{"compound": "B1 Mn1 Si1 (010)", "space_group": "P2₁/m", "system": "5.7-Å-thick slab", "method": "PBEsol+DMFT", "largest paramagnetic-state d-shell local moment at long times [μB]": 1.111, "largest equal-time local magnetic moment of any d shell [μB]": 2.221, "QP mass enhancement": 1.825}
{"compound": "Ba2 Mn1 O4", "space_group": "I4/mmm", "system": "Rb_{Ba}, 1-in-10 replacement", "method": "PBEsol+DMFT", "remark": "not the ground state", "largest paramagnetic-state d-shell local moment at long times [μB]": 2.821, "largest equal-time local magnetic moment of any d shell [μB]": 3.070}
{"compound": "D019 Fe3Sn", "space_group": "P63/mmc", "method": "PBEsol+DMFT", "largest paramagnetic-state d-shell local moment at long times [μB]": 1.887, "largest equal-time local magnetic moment of any d shell [μB]": 2.383}
{"compound": "MoAl", "space_group": "Fd-3m", "method": "PBEsol+DMFT", "largest paramagnetic-state d-shell local moment at long times [μB]": 0.035, "largest equal-time local magnetic moment of any d shell [μB]": 1.726}
{"compound": "pyrochlore In₂Si₂O₇", "system": "Nb_{Si}, 1-in-8 replacement", "method": "PBEsol+DMFT", "largest paramagnetic-state d-shell local moment at long times [μB]": 0.412, "largest equal-time local magnetic moment of any d shell [μB]": 1.427}
{"compound": "Ca1 Co2 N1 Si2 (100)", "space_group": "I4/mmm", "system": "5.5-Å-thick slab", "method": "PBEsol+DMFT", "largest paramagnetic-state d-shell local moment at long times [μB]": 0.412, "largest equal-time local magnetic moment of any d shell [μB]": 1.378, "QP mass enhancement": 1.601}
{"compound": "Ag1 Mn1 Se2", "space_group": "R3m", "system": "Ga_{Mn}, 1-in-7 replacement", "method": "PBEsol+DMFT", "remark": "not the ground state", "largest paramagnetic-state d-shell local moment at long times [μB]": 3.886, "largest equal-time local magnetic moment of any d shell [μB]": 4.014}
{"compound": "Mn1 Mo1 P2", "space_group": "P6₃/mmc", "system": "Mn_{P}⁰, 32-atom host supercell", "method": "PBEsol+DMFT", "largest paramagnetic-state d-shell local moment at long times [μB]": 2.226, "largest equal-time local magnetic moment of any d shell [μB]": 2.724}
{"compound": "VGa2O4", "space_group": "Imma", "system": "Mo substituting for V, 1 in 4", "method": "PBEsol+DMFT", "largest paramagnetic-state d-shell local moment at long times [μB]": 2.906, "largest equal-time local magnetic moment of any d shell [μB]": 2.988}
{"compound": "Hf1 Ni1 P1", "space_group": "Pnma", "method": "PBEsol+DMFT", "largest paramagnetic-state d-shell local moment at long times [μB]": 0.039, "largest equal-time local magnetic moment of any d shell [μB]": 0.988}
{"compound": "I3 In1 Mn1", "space_group": "C2/m", "method": "PBEsol+DMFT", "remark": "not the ground state", "largest paramagnetic-state d-shell local moment at long times [μB]": 4.839, "largest equal-time local magnetic moment of any d shell [μB]": 4.855}
{"compound": "MnCoSb", "space_group": "Fm-3m", "system": "Pb substituting for Sb (site 1 of 2), 1 in 8", "method": "PBEsol+DMFT", "largest paramagnetic-state d-shell local moment at long times [μB]": 3.764, "largest equal-time local magnetic moment of any d shell [μB]": 3.868}